{"formula": "monoclinic Co9Ag2Cu", "sg": "Pm", "case": "shear strain of +4.5% between the [100] and [010] directions", "xc": "DFT (PBEsol)", "density of states within about 0.4 eV of the Fermi level [states/eV per atom]": 0.967, "spin polarisation near the Fermi level [%]": -61.05, "largest spin moment on one atom [μB]": 1.683, "energy relative to the unstrained cell [meV/atom]": 5.455, "shear stress [GPa]": 3.277}